Within r2SCAN, YMg3Cu (space group Cmmm, #65) is found to have a number of electrons per f.u. not assigned to any atom of 0.20.
Ca3Cu2 (space group Cmc21, #36) was studied in r2SCAN+rVV10, where its number of electrons per f.u. not assigned to any atom equals 0.21.
NbCuAl (space group Amm2, #38) was studied in r2SCAN, where its number of electrons per f.u. not assigned to any atom equals 0.09.
Within r2SCAN, LaY2Ag (space group P4/mmm, #123) is found to have a number of electrons per f.u. not assigned to any atom of 0.13.
Within r2SCAN, Sc3RhAg (space group Cmcm, #63) is found to have a number of electrons per f.u. not assigned to any atom of 0.18.
Within r2SCAN, ScZr5 (space group P-62m, #189) is found to have a number of electrons per f.u. not assigned to any atom of 0.05.
Ti3RhZn2 (space group P4mm, #99) was studied in r2SCAN, where its number of electrons per f.u. not assigned to any atom equals 0.20.
YPd3Al9 (space group R32, #155) was studied in r2SCAN, where its number of electrons per f.u. not assigned to any atom equals 0.49.
Ti6NiRh (space group I4/mmm, #139) was studied in r2SCAN, where its number of electrons per f.u. not assigned to any atom equals 0.42.
Within r2SCAN, ScMg2Pt (space group Cmcm, #63) is found to have a number of electrons per f.u. not assigned to any atom of 0.15.
Within r2SCAN, ScHf4Zr4 (space group I4/mmm, #139) is found to have a number of electrons per f.u. not assigned to any atom of 0.10.
Y2Cu12Al5 (space group R-3m) was studied in r2SCAN, where its number of electrons per f.u. not assigned to any atom equals 0.39.